DFT results

As2CrMn in Pmma
functional: r2SCAN
average partial charge on chromium by Bader partitioning: 0.98 e
average partial charge on manganese by Bader partitioning: 0.93 e
average partial charge on arsenic by Bader partitioning: -0.96 e